First-principles data

compound  symmetry  case  method  remark  result  experiment
CaNbO3  Pnma  -  r²SCAN  -  formation energy from the elements -3.06 eV/atom  -
FePd3  R-3m  (11-20) surface, 5.4 Å film  EAM (force field)  -  specific surface energy 1.79 J/m2  -
monoclinic VTaNb3N5  Cm  -  r²SCAN  -  formation energy from the elements -1.34 eV/atom  -
CuBr2  C2/m  -  DFT-LDA  doubtful: it includes the strain energy of another functional's geometry  formation energy from the elements -0.55 eV/atom  formation enthalpy -139 kJ/mol, or -0.48 eV/atom (298 K)
tetragonal AuCuRb2Cl2Br4  I4/mmm  -  PET-MAD-S 1.6 (machine-learned potential)  without LO-TO splitting  highest optical phonon frequency at Γ 385 cm⁻¹  -
triclinic ZnHgCd2S4  P1  neutral Zn vacancy (V_{Zn}), calculated in a cell of 32 atoms  HSE  -  computed largest spacing between adjacent energy levels near the Fermi level 1.820 eV; computed energy gap between occupied and unoccupied states 0.000 eV  -
tetragonal CuY5Te4  I4/m  Ag replacing Cu (Ag_{Cu}), 1-in-4 replacement  r2SCAN+SOC  -  density of states within about 0.4 eV of the Fermi energy 0.515 states/eV per atom  -
Y3AlN  Cmcm  -  r2SCAN+SOC  -  density of states within about 0.4 eV of the Fermi energy 0.660 states/eV per atom  -
cubic Zn2AgPd  Fm-3m  -  r²SCAN  -  V/N 14.7 Å³ per atom  -
La6Co2N  C2/m  (010) surface, 7.7 Å film  BEEF-vdW  doubtful: it includes the strain energy of another functional's geometry  specific surface energy 0.63 J/m2  -
monoclinic Sn4Ag  C2/m  neutral Ag vacancy (V_{Ag}), calculated in a cell of 30 atoms  SCAN+rVV10  -  density of states within about 0.4 eV of the Fermi energy 0.425 states/eV per atom  -
triclinic InLiF3  P-1  -  GGA-PBEsol  -  electron effective mass 0.86 m_e  -